Computed values

* NbTiHf4N6 in P3m1, no. 156: PET-OMat-S (machine-learned potential) bulk modulus 258 GPa
* YGaCl6 in R-3: SevenNet-0 (machine-learned potential) bulk modulus 19 GPa